Cd16Be3SnS20 (I-4, tetragonal), (111) face
functional: DFT-r2SCAN
surface energy: 0.52 J/m2

YPdTe2 (P-3m1, trigonal), (0001) face
functional: r2SCAN+rVV10
surface energy: 0.13 J/m2

Be4TeSe3 (R3m, rhombohedral)
functional: HSE06 with spin-orbit coupling
excess of the least direct gap over the band gap by HSE06 with spin-orbit coupling: 1.29 eV
narrowing of HSE06's band gap by spin-orbit coupling: 0.30 eV

Zr12Sn2WTcO32 (Fmm2, orthorhombic)
functional: DFT-r2SCAN
energy of formation: -3.18 eV/atom

Cu7S4 (P-43m)
functional: DFT-r2SCAN
density: 5.86 g/cm³
energy above competing phases: 50 meV/atom
cohesive energy: 3.74 eV/atom
states at Fermi level: 0.40 per eV per atom
observed: Cu7S4 (anilite, Pnma): density 5.68 g/cm³ (calculated from X-ray cell)

Cs2Mo6Te3Se3 (P-6, hexagonal)
functional: r2SCAN+rVV10
mean surface energy of the equilibrium shape: 0.36 J/m²
share of the equilibrium shape on its main form of face: 80 %
flatness of the equilibrium shape: 1
elongation of the equilibrium shape: 3.5
sphericity of the equilibrium shape: 0.78
formation energy of a 5 nm particle: -0.628 eV per atom

CdZnTe2 (R3m, rhombohedral), H interstitial (H_{i})
functional: the study of a defect (r2SCAN, against HSE06's band edges)
defect's formation energy in mid-gap, under the growth that favours it: 1.90 eV

Hf26O49Se3 (P1, triclinic)
functional: DFT-HSE06
computed least direct gap: 3.54 eV

WPt2 (Cmcm, orthorhombic), (001) face
functional: DFT-r2SCAN
work function: 5.40 eV

Au (Im-3m)
functional: DFT-r2SCAN
density: 18.56 g/cm³
energy above competing phases: 22 meV/atom
cohesive energy: 3.37 eV/atom
states at Fermi level: 0.27 per eV per atom
observed: Au (Fm-3m): cohesive energy 3.78 eV per atom (0 K); Au (fc cubic, Fm-3m): density 19.3 g/cm³ (293 K)

K2Sc8S9 (P6_3/mmc, hexagonal), (0001) face
functional: r2SCAN+rVV10
surface energy: 0.34 J/m2

CsBa3Mg7Al9N16 (P1, triclinic)
functional: DFT-r2SCAN
density: 4.23 g/cm³
energy above competing phases: 38 meV/atom
cohesive energy: 4.74 eV/atom